First-principles data

Ca3MoN3 (space group Cmcm) | r²SCAN+U and PBEsol+U | ε$_∞$: 8.62 | ε$_{ionic}$: 11.9 | optical refractive index: 2.94 | linear birefringence: 0.157 | normal-incidence reflectance below the band gap: 0.242 | electronic polarisability: 19.6 Å³ per formula unit
SrSe2 (space group I4/mcm) | r²SCAN and r²SCAN+rVV10 | ε$_∞$: 6.16 | ε$_{ionic}$: 3.91 | optical refractive index: 2.48 | linear birefringence: 0.448 | normal-incidence reflectance below the band gap: 0.181 | electronic polarisability: 12.4 Å³ per formula unit